Computed values

r2SCAN+rVV10//rev-vdW-DF2 run on atomic H adsorbed on Mo(110) precovered with 14.3 Si per nm², 1.12 nm² cell (remark: the same calculation in rev-vdW-DF2 missed its lab check on clean surfaces) finished: energy of formation from H₂(g) = -0.46 eV, change in adsorbate binding energy from the clean surface (positive = weakened, negative = strengthened) = 0.35 eV
harmonic transition-state theory on r2SCAN+rVV10//rev-vdW-DF2 run on reaction Al(iPr-amd)* → Al* + iPr-amd* on Cu(111), iPr-amd: N,N'-diisopropylacetamidinate (remark: the same calculation in rev-vdW-DF2 missed its lab check on barriers) finished: log10 of the rate constant of the forward reaction in s⁻¹ at 200 °C = -9.3, log10 of the rate constant of the forward reaction in s⁻¹ at 300 °C = -5.8, log10 of the rate constant of the forward reaction in s⁻¹ at 400 °C = -3.3, base-10 logarithm of the per-site reverse rate constant in s⁻¹ at 300 °C and unit coverages = 11.0
PBEsol on r2SCAN+rVV10 geometries run on isolated slab with 8 metal-atom layers built from bulk antipolar Pbca HfO₂ in the (011) orientation, indexing cell 10.0 Å × 5.2 Å × 5.0 Å, H₂O uptake of 3 per 72 Å² per side (remark: the same calculation in r2SCAN+rVV10 missed its lab check) finished: surface energy γ (mean of both faces, relative to the crystal and free H2O at 0 K) = 0.5 J m-2, E_ads per H₂O on the clean slab (negative if exothermic) = -1.951 eV
r2SCAN+rVV10 run on Ta adatom on a free-standing 1H-MoTe₂ monolayer containing a single top-layer Te vacancy, landing site for approach from below finished: Bader charge of Ta = 0.85 e, Hirshfeld spin population of Ta, N↑ − N↓ = 0.01 μ_B, net magnetic moment (spin) = 1 μ_B, shortest Ta-Mo distance = 2.56 Å, shortest Ta-Te distance = 2.85 Å
ωB97M-V/SMD//B3LYP-D4 run on HF-mediated Si–O bond scission in the SiO₂ model cluster Si(OSiH₃)F₂-OSiH₃ in water, 3 additional explicit water molecules, 1 M etchant, associative mechanism (remark: this method missed its lab check) finished: gas-phase electronic energy component of the Gibbs free energy of activation at 25 °C = -8.7 kJ/mol, implicit solvation term in ΔG‡ (25 °C) = -9.1 kJ/mol, zero-point component ΔE_ZPE of the Gibbs activation energy at 25 °C = 6.8 kJ/mol, thermal enthalpy contribution to the Gibbs free energy of activation at 25 °C = 1.4 kJ/mol, entropic component of the activation free energy (−TΔS, 25 °C) = 51.7 kJ/mol
scalar-relativistic r2SCAN run on isolated neutral Ge–Sn atom pair, lowest unrestricted SCF solution located finished: Nα − Nβ at R = 0.3 Å = 0.00, Nα − Nβ at R = 0.35 Å = 2, Nα − Nβ at R = 0.45 Å = 2, Nα − Nβ at R = 0.5 Å = 2, Nα − Nβ at R = 0.7 Å = 2, Nα − Nβ at R = 0.8 Å = 0.00
transition-state theory with Eckart tunneling on ωB97M-V//ωB97X-D3(BJ) run on abstraction reaction MoF₆ + CH₃ → MoF₅ + CH₃F in the gas phase (remark: not checked against measurements) finished: log10 of the per-collision reaction probability at 100 °C in the high-pressure limit = -5.3, log10 of the per-collision reaction probability at 200 °C in the high-pressure limit = -4.7, log10 of the per-collision reaction probability at 300 °C in the high-pressure limit = -4.3, log10 of the per-collision reaction probability at 400 °C in the high-pressure limit = -4.0
harmonic transition-state theory on RPBE//rev-vdW-DF2 run on CH₂N* → CH₂* + N* on the Si-terminated TaSi₂(10-12) surface (remark: the surface itself rearranges) finished: log10 of the rate constant of the forward reaction in s⁻¹ at 200 °C = 4.1, log10 of the rate constant of the forward reaction in s⁻¹ at 300 °C = 5.7, log10 of the rate constant of the forward reaction in s⁻¹ at 400 °C = 6.8, base-10 logarithm of the per-site reverse rate constant in s⁻¹ at 300 °C and unit coverages = 1.0
HSE06 on r2SCAN geometries run on underdense amorphous InGaZnO₄ of density 5.24 g/cm³, O atom (neighbours Ga at 1.87 Å (which has 4 O), In at 2.02 Å (4 O), Zn at 2.17 Å (4 O); 1.84 Å from the defect) at an O vacancy (charge +2; the missing O was bonded to 1 In, 2 Ga and 1 Zn; nearest metals Ga at 1.9 Å, Ga at 2.0 Å, Zn at 2.1 Å, In at 2.5 Å and Zn at 3.7 Å) (remark: such values missed their lab check; a learned potential made the glass; includes a lasting rearrangement of the glass; the sign means little, as η is near 1) finished: ¹⁷O quadrupolar coupling constant C_Q = 5.79 MHz, asymmetry ηQ of the quadrupole coupling tensor = 0.96
RPBE//rev-vdW-DF2 run on formation of SiHF₂* and an adsorbed fluorine atom from SiHF₃* on silicon-terminated C49-type TiSi₂(021) (Miller indices for a < c < b) finished: barrier height from the adsorbed reactant to the transition state = 0.88 eV, TS energy vs. gas-phase reactant = 0.93 eV
HSE06-D3(BJ) on r2SCAN+rVV10 geometries run on MoSe₂ monolayer on a polar single-layer CuBiP₂Se₆ substrate, commensurate 2×2/1×1 heterobilayer, strain applied to the polar layer, whose dipole points at MoSe₂ on its Cu side (remark: not checked against measurements) finished: electrostatic potential offset of the upper vacuum from the lower vacuum = 0.286 V
r2SCAN with half a core hole run on non-crystalline In–Ga–Zn oxide with [In]:[Ga]:[Zn] = 2:1:2, O atom (neighbours Ga at 1.80 Å (which has 4 O), In at 2.11 Å (5 O), In at 2.17 Å (5 O); 1.6 Å from the defect) at an O vacancy (charge +2; the missing O was bonded to 2 In, 1 Ga and 1 Zn; nearest metals Zn at 2.0 Å, Ga at 2.4 Å, In at 2.4 Å, In at 2.4 Å and Zn at 3.2 Å) (remark: such values missed their lab check; a learned potential made the glass; includes a lasting rearrangement of the glass) finished: O K-edge absorption onset shift relative to the same atom without the defect = 0.03 eV, shift of the intensity-weighted mean energy of the O K-edge absorption vs. the same atom with the defect absent = -0.12 eV
r2SCAN+rVV10 run on borophosphosilicate glass with three B and two P to 14 Si (modelled as Si28B6P4O75), reaction P=O + H2O → P(OH)-OH of one molecule with one P=O bond, at one 1.46 Å bond picked for a low product, with the attacked P bonded to 4 O, and the double bond's O to 1 P (remark: barely checked against measurements; the glass is a bond-switching model; other bonds change too; probably about 0.2 eV too low, to judge by coupled cluster on molecules; includes the molecule's move from another atom, where it may react more easily) finished: ΔE‡ relative to the molecule's lowest minimum beside the bond = 2.44 eV
scalar-relativistic r2SCAN run on isolated neutral Al–Te atom pair, lowest unrestricted SCF solution located finished: expectation value of the total spin-squared operator S² at r = 1.8 Å = 0.76, expectation value of the total spin-squared operator S² at r = 2 Å = 0.76, expectation value of the total spin-squared operator S² at r = 2.2 Å = 0.76
r2SCAN+rVV10 run on Cr(CO)₆ on fluorinated alpha-Al₂O₃(0001) with 15.3 bridge-bonded F per nm², molecular adsorption, coverage 0.73 nm⁻² finished: Bader net charge on the adsorbed molecule or its fragments = 0.01 e, E_vac(after adsorption) − E_vac(before adsorption) = -0.06 eV
harmonic transition-state theory on RPBE//rev-vdW-DF2 run on elementary step CH₂CHCHCHO* + O* → CH₂CHCHCO* + OH* on Ir(211) (remark: a much lower path may exist) finished: log10 of the forward rate constant in s⁻¹ at 200 °C, per site at unit coverages = -13.1, log10 of the forward rate constant in s⁻¹ at 300 °C, per site at unit coverages = -8.5, log10 of the forward rate constant in s⁻¹ at 400 °C, per site at unit coverages = -5.3, base-10 logarithm of the per-site reverse rate constant in s⁻¹ at 300 °C and unit coverages = -7.9
PBEsol on rescaled r2SCAN geometries run on cubic RuAl in Pm-3m, free-standing wire, 1.17 nm across and running along [100],, 24-atom Al₁₂Ru₁₂ repeat unit (remark: functionals differ widely on its moments) finished: max. site magnetic moment = 0.00 μ_B
BEEF-vdW on rescaled rev-vdW-DF2 geometries run on C in place of one Ru atom in the top plane of the Ru(10-10) surface, C relaxes off the site (remark: the same calculation in rev-vdW-DF2 missed its lab check on pure metals) finished: ΔEf(C_Ru) vs. CH₄(g) − 2 H₂(g) and solid Ru = 2.53 eV, energy of the impurity at this site relative to the same kind of site 4.6 Å deep (negative means more stable here) = -2.02 eV
r2SCAN+rVV10 run on NbOI₂-type NbOBr₂ monolayer, at +4% strain along the halogen-bridged axis with the other axis held, in a form with the cell's two metals shifted opposite ways, on the polar form's lattice (remark: not checked against measurements) finished: relative energy vs. the polar state = 5.07 meV per 8-atom cell
DFT (r2SCAN) run on cubic W in Im-3m, bismuth substitutional (Bi_W) finished: relaxation volume in a 216-site supercell = 6.7 Å3, nearest defect atom–W distance = 2.83 Å, QTAIM charge of the Bi defect atom = -0.24 e
DD-PBE0 on HSE06 geometries run on low quartz (SiO₂), pair made of boron replacing silicon and copper in an interstitial position (B_Si–Cuᵢ), charge -1, spin 1/2, about C2 symmetry, nucleus: O with 2 Si at 1.61 to 1.62 Å, 4.61 Å from the atom with the most spin, mean of 2 alike (remark: this charge is never the stable one) finished: Fermi contact hyperfine coupling a_iso of ¹⁷O = -4.03 MHz, anisotropic part b of the ¹⁷O hyperfine interaction (A∥ = a_iso + 2b) = -1.09 MHz, quadrupolar coupling constant χ of oxygen-17 = -4.95 MHz, Voronoi spin population of the atom = 0.006 electrons
hybrid DFT (HSE06) run on V_O in a-In-Ga-O (In:Ga = 1:2), averaged over 4 sites with 2 In and 1 Ga around the O site (remark: a learned potential made the glass; not checked against measurements) finished: lowest single-hop migration barrier of the vacancy in charge state +2 = 0.57 eV
r2SCAN + T-matrix and Boltzmann transport run on diamond cubic Si in Fd-3m, Ti on Si's site, neutral, 1e20 defects/cm³ (remark: this method missed its lab check) finished: lattice contribution to the thermal conductivity at 200 K = 109 W/(m K), lattice contribution to the thermal conductivity at 400 K = 59.7 W/(m K), lattice contribution to the thermal conductivity at 600 K = 42.2 W/(m K)
RPBE + dilute-defect thermodynamics run on NiSi2 in Fm-3m, Si vacancy (remark: not checked against measurements; the real crystal may never be dilute in its defects) finished: E_f,eff (low T, stoichiometric composition) = 0.69 eV
HSE06 on r2SCAN+rVV10 geometries run on polar orthorhombic (Pca21) HfO₂ with Ca on 3.12% of the cation sites and compensating vacancies on 1.56% of the O sites, (001) epitaxial film, 0% biaxial strain, alloy modeled by one Hf₃₁CaO₆₃ SQS, polarization reversal of 32 formula units along the lowest path found without constraints finished: calculated E_gap (at the transition state) = 5.3 eV
HSE06 on r2SCAN geometries run on amorphous ternary oxide containing indium and zinc in a mole ratio of 1 to 3, H atom (neighbours Zn at 1.72 Å (which has 3 O), Zn at 1.83 Å (4 O); nearest O at 2.46 and 2.48 Å) at interstitial H (charge -1; as H on metal; nearest metals Zn at 1.7 Å, Zn at 1.8 Å, Zn at 2.5 Å, Zn at 2.6 Å and Zn at 3.0 Å) (remark: such values missed their lab check, which had only other elements; a learned potential made the glass; usually not the lowest form at this charge; includes a lasting rearrangement of the glass; the sign means little, as η is near 1) finished: nuclear quadrupole coupling constant C_Q of ²H = -0.027 MHz, asymmetry ηQ of the quadrupole coupling tensor = 0.90
CCSD(T)//ωB97X-D3(BJ) run on dissociative electron ionisation of an isolated ZrOCl molecule into ZrO⁺, atomic chlorine and 2 outgoing electrons (remark: not checked against measurements; some of this molecule's thresholds have a large triples correction) finished: thermochemical threshold at 0 K = 11.62 eV
r2SCAN+rVV10 run on reconstructed, initially bare β-Ga₂O₃(010) surface with 10.2 HCl/nm² adsorbed, 1.37 nm² slab cell (remark: a rebuilt layer, which a real surface needn't reach) finished: back-bond scission count per cell = 10
HSE06//r2SCAN+rVV10 run on anatase TiO₂ (001), hydroxylated with 4.7 terminal OH per nm², at a HCl coverage of 3.1 per nm², 1.28 nm² slab cell finished: valence band edge of the slab, referenced to the vacuum level = -8.24 eV, E_CBM − E_vac of the slab = -4.93 eV
LC-ωPBE-D3(BJ)/SMD//B3LYP-D4 run on oxidation of the Ge–Si bond in the SiGe cluster model GeH(OH)₂-SiH₃ by H₂O₂ in aqueous solution, 3 more waters included explicitly, 1 mol dm⁻³ etchant, oxidation proceeds stepwise (remark: this method missed its lab check; ωB97M-V's barriers for Ge and SiGe are far above those from measured etch rates) finished: Gibbs energy of activation at 25 °C taken as the largest increase from the reactants or any preceding minimum = 118.9 kJ/mol, log10 of the reaction rate per bond in 1/s from the Eyring equation at 25 °C with 1 M etchant = -8.0
r2SCAN-D4/SMD//B3LYP-D4 run on HBr-mediated Ga–As bond scission in the GaAs model cluster Ga(OH)₂(H₂O)-AsH₂ in water, 3 extra explicit H2O, [preassociated etchant] = 1 M, via initial coordination of the entering group to the metal (remark: this method missed its lab check; the change with temperature is unreliable; the metal has fewer neighbors than in many solids, so may react far more easily than its film; the metal may hold too few waters; ωB97M-V's barriers on metals are below measured ones) finished: log10 k (Eyring, per bond, k in s⁻¹, 80 °C, 1 M preassociated etchant) = 3.0
DFT (r2SCAN) run on monoclinic (P21/c) ZrO2 with Sc on 12.5% of the cation sites and Nb on 12.5% of the cation sites, stress-free, one quasi-random Zr24Sc4Nb4O64 cell (remark: not checked against measurements) finished: smallest pseudocubic lattice constant = 5.121 Å, intermediate pseudocubic lattice constant = 5.192 Å, longest pseudocubic lattice constant = 5.307 Å